With r²SCAN, we obtain for TaNiGa (space group F-43m) (remark: signs depend on the cell's orientation) a piezoelectric strain coefficient (d14) of 2.1 pC/N. Calculations on Gd3InO6 (space group R-3) with r²SCAN yield a mean linear thermal expansion (100 K) of 2.3 ppm/K, a mean linear thermal expansion (200 K) of 5.1 ppm/K, a mean linear thermal expansion (300 K) of 6.4 ppm/K, a mean linear thermal expansion (400 K) of 7.0 ppm/K, a mean linear thermal expansion (500 K) of 7.4 ppm/K and a mean linear thermal expansion (700 K) of 7.7 ppm/K. With HSE06, we obtain for Ba3Sc2O5F2 (space group I4/mmm, no. 139) an electronic permittivity of 3.43, a refractive index of 1.85, a birefringence of 0.076, a reflectance below the gap of 0.089 and an electronic polarisability of 20.4 Å³ per formula unit. Calculations on electron transport in langasite-type La3Zn3Ge2SbO14 with HSE06 + spin-orbit coupling yield a Seebeck coefficient at 600 K (doping 1e+18 per cm³) of -481 μV/K, a Seebeck coefficient at 600 K (doping 1e+19 per cm³) of -286 μV/K and a Seebeck coefficient at 600 K (doping 1e+20 per cm³) of -116 μV/K. With r²SCAN, we obtain for beta-GaO(OH) a strongest Raman line of 2777 cm-1, a strongest Raman line percent of area of 39, a strongest Raman line efficiency of 89 ×10⁻⁹ per cm per sr, a total Raman efficiency of 230 ×10⁻⁹ per cm per sr and a mean electronic permittivity of 3.64. With r²SCAN, we obtain for monoclinic double perovskite La2MgHfO6 a volume of 13.2 Å³/atom. Calculations on Zn2GeSiAs4 (space group I-4, no. 82) with r²SCAN yield a powder d of 122 pm/V, a largest d with pump and harmonic polarised alike of 167 pm/V and a Miller ratio of 0.088 pm/V. With r2SCAN + spin-orbit coupling, we obtain for electrons in CaZnSi (space group P63/mmc) (remark: The undoped crystal's own electrons and holes change the coefficient by 10 μV/K or more up to 10²¹ per cm³ at 300 K, up to 10²¹ at 600 K and up to 10²¹ at 900 K, and the second set's often at heavier doping and lower temperature too. Those values hang on the overlap, and on giving electrons and holes the same relaxation time. r2SCAN can close a real gap. HSE06 gives these bands no gap) a Seebeck coefficient at 600 K (doping 1e+18 per cm³) of -26 μV/K, a Seebeck coefficient at 600 K (doping 1e+19 per cm³) of -27 μV/K, a Seebeck coefficient at 600 K (doping 1e+20 per cm³) of -34 μV/K and a Seebeck coefficient at 600 K (doping 1e+21 per cm³) of -67 μV/K. Calculations on valence-band holes in NbV3O10 (space group P-4m2, no. 115) with HSE06 + spin-orbit coupling yield a Seebeck coefficient at 900 K (doping 1e+18 per cm³) of 740 μV/K, a Seebeck coefficient at 900 K (doping 1e+19 per cm³) of 542 μV/K, a Seebeck coefficient at 900 K (doping 1e+20 per cm³) of 345 μV/K and a Seebeck coefficient at 900 K (doping 1e+21 per cm³) of 160 μV/K. Calculations on Ba2CoGe2O7 (space group P-421m) with r2SCAN+U yield a highest phonon frequency of 846 cm-1, a highest longitudinal phonon frequency at gamma of 846 cm-1, a mean phonon frequency of 331 cm-1, a Debye temperature of the mean phonon frequency of 635 K, a widest phonon gap of 156 cm-1 and a zero point energy of 61.6 meV/atom. Calculations on valence-band holes in TaS4 (space group C2/c, no. 15) with r2SCAN + spin-orbit coupling (remark: The undoped crystal's own electrons and holes change the coefficient by 10 μV/K or more up to 10¹⁸ per cm³ at 600 K and up to 10¹⁹ at 900 K, and the second set's often at heavier doping and lower temperature too. Those values hang on the gap, and on giving electrons and holes the same relaxation time. r2SCAN usually makes a gap too narrow. HSE06 gives these bands a gap of 1.29 eV) yield a Seebeck coefficient at 300 K (doping 1e+18 per cm³) of 612 μV/K, a Seebeck coefficient at 300 K (doping 1e+19 per cm³) of 414 μV/K, a Seebeck coefficient at 300 K (doping 1e+20 per cm³) of 220 μV/K and a Seebeck coefficient at 300 K (doping 1e+21 per cm³) of 62 μV/K. Calculations on K2Be(C2O4)2 (space group Pnma, no. 62) with r²SCAN (remark: without LO-TO splitting) yield a top optical phonon of 1761 cm-1. Calculations on LiAlB14 (space group Imma, no. 74) with r2SCAN + spin-orbit coupling yield a undoped Seebeck coefficient (a, 900 K) of -555 μV/K, a undoped Seebeck coefficient (b, 900 K) of -255 μV/K and a undoped Seebeck coefficient (c, 900 K) of -124 μV/K. Calculations on electron transport in ordered Ga0.75Al0.25Sb (space group P-43m, no. 215) with r2SCAN + spin-orbit coupling (remark: The undoped crystal's own electrons and holes change the coefficient by 10 μV/K or more up to 10¹⁸ per cm³ at 600 K and up to 10¹⁹ at 900 K, and the second set's often at heavier doping and lower temperature too. Those values hang on the gap, and on giving electrons and holes the same relaxation time. r2SCAN usually makes a gap too narrow. HSE06 gives these bands a gap of 0.83 eV) yield a Seebeck coefficient at 900 K (doping 1e+18 per cm³) of -269 μV/K, a Seebeck coefficient at 900 K (doping 1e+19 per cm³) of -340 μV/K, a Seebeck coefficient at 900 K (doping 1e+20 per cm³) of -182 μV/K and a Seebeck coefficient at 900 K (doping 1e+21 per cm³) of -93 μV/K. Calculations on Y4Ru3Zn (space group P4/mmm, no. 123) with r²SCAN yield a phonon energy below which half of the resistivity at 77 K lies of 12 meV. With r²SCAN, we obtain for Ag3PO4 (space group Pmn21, no. 31) a static permittivity of 10.5.